- gallium arsenide (GaAs) (#216), Ga-site Fe at the 30° As-core Shockley partial, Burgers vector 1/6⟨112⟩, line along ⟨110⟩, glide plane (111), core structure: glide set, with its core atoms paired along the line, one defect per 16.0 Å of line: DFT (r2SCAN) (remark: not checked against measurements) (0/-1) transition level above the bulk valence band maximum for the defect in bulk material 0.48 eV
- SiC (F-43m), C vacancy at the Si core of the Lomer edge dislocation, Burgers vector 1/2⟨110⟩, line along ⟨110⟩, glide plane (001), core structure: 5/7 ring, one defect per 12.3 Å of line: DFT (r2SCAN) (remark: not checked against measurements; the crystal between the cell's cores is strongly sheared) Fermi level above the bulk VBM at which the defect at the core changes between charge states +2 and +1 0.95 eV, Fermi level above the bulk VBM at which the defect at the core changes between charge states +1 and 0 1.07 eV, (+2/+1) transition level above the bulk valence band maximum for the defect in bulk material 1.31 eV, (+1/0) transition level above the bulk valence band maximum for the defect in bulk material 1.53 eV
- Si (Fd-3m), interstitial Ru at the Lomer edge dislocation, Burgers vector 1/2⟨110⟩, line along ⟨110⟩, glide plane (001), core structure: 5/7 ring, one defect per 15.4 Å of line: DFT (r2SCAN) (remark: not checked against measurements; the crystal between the cell's cores is strongly sheared) Fermi level above the bulk VBM at which the defect at the core changes between charge states 0 and -1 0.32 eV, (0/-1) transition level above the bulk valence band maximum for the defect in bulk material 0.77 eV